Computed values

Br5Ca3Cl (#65) was studied in r²SCAN + SOC, where its spin splitting ΔE_VB equals 0.00 meV, its VB spin-splitting coefficient α equals 0.00 eV Å, its conduction-band spin splitting equals 0.00 meV and its spin-splitting parameter α of the conduction band equals 0.00 eV Å.

Within r²SCAN + SOC, CaO6TeTi (#163) is found to have a spin splitting ΔE_VB of 0.00 meV, a VB spin-splitting coefficient α of 0.00 eV Å, a conduction-band spin splitting of 0.00 meV and a spin-splitting parameter α of the conduction band of 0.00 eV Å.

Within r²SCAN + SOC, BiLa2Rb3Se6 (#12) is found to have a spin splitting ΔE_VB of 0.00 meV, a VB spin-splitting coefficient α of 0.00 eV Å, a conduction-band spin splitting of 0.00 meV and a spin-splitting parameter α of the conduction band of 0.00 eV Å.

Within r²SCAN + SOC, C17H15N7O (#2) is found to have a spin splitting ΔE_VB of 0.00 meV, a VB spin-splitting coefficient α of 0.00 eV Å, a conduction-band spin splitting of 0.00 meV and a spin-splitting parameter α of the conduction band of 0.00 eV Å.